First-principles data

According to r²SCAN, trigonal rubidium hexafluorogermanate (space group P-3m1) (gap: own, wavelength: 589, thickness: 500) has a birefringence (λ = 589 nm) of 0.011 and an Abbe coefficient of 89.5.